Task: estimate the PBEsol result for monoclinic Ba3Bi2P4 (C2/c).
Answer: ΔHf -0.6 eV atom⁻¹

Q: What does PBEsol give for CaZn3Se3Te (R3m)?
A: The crystallographic density Dx is 4.704 g/cm³, the average nearest-neighbor distance is 2.497 Å, the lattice parameter a is 4.166 Å, the cell parameter along the c axis is 42.32 Å and the mean distance between the calcium site and the 4 closest atoms is 2.812 Å.

Task: estimate the mTASK result for tetragonal CdBe2HgS4 (I-42m) (remark: doubtful).
Answer: effective mass of electrons 0.32 m_0

Task: estimate the PBEsol result for tetragonal BaSrCo4C4 (I422).
Answer: lowest q = 0 optical phonon frequency ν_opt (minus sign if imaginary) -299.4 cm^-1

Task: estimate the PBEsol+DMFT result for orthorhombic CoNiCu3 (Imm2) (at p = 20 GPa).
Answer: max. long-lived d moment (PM state) 0.928 μB, instantaneous d-shell moment (maximum over sites) 1.556 μB and quasiparticle mass enhancement 2.332

Q: What does PBEsol give for tetragonal Pr2Hf2O5S2 (I4/mmm) (constrained to the Pr2Ti2O5S2 lattice)?
A: The net magnetization is 0.4 μB/atom.

Q: What does r²SCAN+D3(BJ) give for monoclinic Hf2TaS4Se2 (Cm) (remark: doubtful: it includes the strain energy of another functional's geometry)?
A: The ΔHf is -1.5 eV atom⁻¹.

Task: estimate the r²SCAN result for orthorhombic Ba7In3O2 (Cmmm).
Answer: atomic volume 34 Å3/atom

Q: What does PBEsol give for monoclinic MnTiVSe4 (Cm) (udud magnetic order)?
A: The electronic density of states near the Fermi level (within about 0.4 eV) is 0.687 states/eV per atom, the largest local spin magnetic moment μ_spin is 3.471 μB and the energy relative to the solution from a ferromagnetic initial guess is -12.08 meV per Mn atom.

Task: estimate the LDA result for tetragonal BaIn6Si2 (P4/mmm) (constrained to the BaIn6Al2 lattice).
Answer: computed band-gap energy 0.0 eV

Task: estimate the TASK result for LiCrS2 (P-3m1) (remark: not the ground state).
Answer: net magnetization 0.8 μB/atom

Task: estimate the r²SCAN result for Cr4Zn2CAs (P-3m1).
Answer: electronic density of states near the Fermi level (within about 0.2 eV) 0.626 states/eV per atom, spin polarization P close to the Fermi level 26.59 % and largest local spin magnetic moment μ_spin 3.460 μB

Task: estimate the HSE06 result for MnP-type molybdenum monoarsenide (ε_[010] = -0.75%, uniaxial).
Answer: electronic density of states near the Fermi level (within about 0.2 eV) 0.345 states/eV per atom, strain energy 0.671 meV/atom and uniaxial stress (+ tensile, − compressive) -1.642 GPa

Q: What does PET-OMat-S (machine-learned potential) give for tetragonal V2Pt3Zn (P4/mmm)?
A: The atomic volume is 14 Å3/atom.

Q: What does MN12-SX give for orthorhombic Mg3ZnSe3Te (Pmm2) (constrained to the Cd3ZnSe3Te lattice)?
A: The computed smallest direct gap is 2.422 eV.

Task: estimate the LDA result for rhombohedral OsBi6O12 (R-3).
Answer: computed band-gap energy 0.0 eV

Task: estimate the r²SCAN result for monoclinic Cd5Be3S7Te (Cm).
Answer: hole conductivity effective mass (directional harmonic mean) 0.571 m_0 and median photon energy hν for optical transitions 6.276 eV

Q: What does PBEsol give for Ga4Al3N4As3 (Imm2)?
A: The atomic volume is 15 Å3/atom.

Q: What does r²SCAN give for tetragonal Mn3Co4 (I4/mmm)?
A: The electronic density of states near the Fermi level (within about 0.2 eV) is 0.877 states/eV per atom, the spin polarization P close to the Fermi level is 29.04 % and the largest local spin magnetic moment μ_spin is 3.110 μB.

Q: What does r²SCAN give for BaPbTi2O6 (Cm)?
A: The computed smallest direct gap is 2.844 eV.

Q: What does r²SCAN give for tetragonal SrLiSeF (P4/nmm)?
A: The atomic volume is 19 Å3/atom.

Task: estimate the PBEsol result for HfTiNbSn (P4mm).
Answer: Debye temperature derived from elastic moduli 296.8 K

Task: estimate the r²SCAN+D3(BJ) result for triclinic C16H4Cl4N4 (P-1) ((001)-plane biaxial strain: +0.5%).
Answer: lattice parameter a 5.782 Å, b lattice parameter 6.156 Å, cell parameter along the c axis 10.31 Å, crystallographic density Dx 1.865 g/cm³, average nearest-neighbor distance 1.318 Å and shortest N–neighbor distance in the first coordination shell 1.293 Å

Q: What does PBEsol give for tetragonal AgPd5AlGa (I4mm)?
A: The electronic density of states near the Fermi level (within about 0.2 eV) is 0.375 states/eV per atom.